Simulation summary

According to r²SCAN, the (101) surface of Mg4SnAs2Se3 (I-4m2) (remark: may be polar) has a surface formation energy of 0.64 J m-2.
At the r2SCAN+rVV10 level, the (12-32) facet of rhombohedral nitrosyl hexafluorophosphate ((NO)(PF6)) (No. 146) (remark: perhaps lowered by a distortion) shows a surface formation energy of 0.19 J m-2.
According to r²SCAN, the (110) facet of orthorhombic TaZrPbTlO6 (No. 39) has a surface formation energy of 0.97 J m-2.
According to r²SCAN, the (112) surface of CaZn9Si2 (I41/amd) has a surface formation energy of 0.61 J m-2.
At the r2SCAN+rVV10 level, the (10-17) facet of rhombohedral InGeTe2 (No. 166) shows a surface formation energy of 0.39 J m-2.
According to r²SCAN, the (100) facet of orthorhombic AlTaSi (No. 43) has a surface formation energy of 2.21 J m-2.
At the r²SCAN level, the (310) facet of cubic ZnSc3C (No. 221) shows a surface formation energy of 1.59 J m-2.
At the r²SCAN level, the (010) facet of orthorhombic Hf8O15 (No. 44) shows a surface formation energy of 1.33 J m-2.
At the r²SCAN level, the (111) facet of monoclinic vanadium dioxide fluoride (VO2F) (No. 9) shows a surface formation energy of 0.37 J m-2.
According to r²SCAN, the (100) facet of orthorhombic CrNdGeO5 (No. 55) has a surface formation energy of 1.70 J m-2.
According to r²SCAN, the (001) surface of Gd4Ga2O9 (P21/c) has a surface formation energy of 1.12 J m-2.
At the r²SCAN level, the (301) facet of stalderite (Zn2CuTlAs2S6) shows a surface formation energy of 0.42 J m-2.
At the r²SCAN level, the (017) facet of orthorhombic V3TaB6 (No. 38) shows a surface formation energy of 2.80 J m-2.
According to r2SCAN+rVV10, the (201) surface of TlNbSe3 (Cmc21) has a surface formation energy of 0.34 J m-2.
At the r²SCAN level, the (001) facet of orthorhombic Cr3SiB4 (No. 47) shows a surface formation energy of 1.84 J m-2.
According to r²SCAN, the (0001) facet of hexagonal germanium(II) sulfide (GeS) (No. 186) has a surface formation energy of 0.02 J m-2.
At the r²SCAN level, the (110) facet of cubic Sc3Se4 (No. 221) shows a surface formation energy of 0.57 J m-2.
According to r2SCAN+rVV10, the (11-20) surface of LaN (R3m) has a surface formation energy of 1.14 J m-2.
At the r2SCAN+rVV10 level, the (2-1-13) facet of trigonal Hf3TeSe5 (No. 157) shows a surface formation energy of 0.50 J m-2.
At the GGA-PBEsol level, the (112) facet of tetragonal Re4Mo5W3Ti2 (No. 123) shows a surface formation energy of 3.46 J m-2.
According to r²SCAN, the (10-11) surface of RbHg3Cd3GeAs3S12 (R3) (remark: may be polar) has a surface formation energy of 0.44 J m-2.
According to r2SCAN+rVV10, the (001) surface of LiBeP (P4/nmm) has a surface formation energy of 0.55 J m-2.
At the r²SCAN level, the (105) facet of tetragonal AlPt5Ti5Ge2Si2 (No. 119) shows a surface formation energy of 1.75 J m-2.
According to r2SCAN+rVV10, the (0001) facet of rhombohedral Au3Cs2 (No. 166) has a surface formation energy of 0.09 J m-2.